Calculated properties

compound  system  functional  remark  energy to move a solute from a substitutional site in bulk NiAl to the NiAl fracture surface (negative if bound) [eV]
Mo substituted at Al sites of the NiAl/bcc Ta (110)/(110) coincidence interface  areal solute density 1/0.70 nm⁻², commensurate 2:3 surface cells, θ = 0°, ε(Ta) = 0.1%, 0.1%  r2SCAN meta-GGA  not checked against measurements; an idealized interface, with no sites tried inside the Ta; the conductor would break within itself first  -0.35